compound, system, theory, remark, core-level C 1s binding-energy shift (relative to C bonded to 3 H and C in gaseous iPrOH) [eV], initial-state part of the C 1s shift (relative to C bonded to 3 H and C in gaseous iPrOH) [eV], final-state (screening) part of the C 1s shift (relative to C bonded to 3 H and C in gaseous iPrOH) [eV]
amorphous InGaZnO4 with 6.9 OH per nm², "C atom (bonded to 3 H and C; one of 2 alike) of intact adsorbed iPrOH, coverage 0.86 per nm²", r²SCAN ΔSCF on r²SCAN+rVV10 geometries, "not checked against measurements; one small patch, and a learned potential made the glass; the surface is metastable, as it has a lower form", -0.40, 0.73, -1.13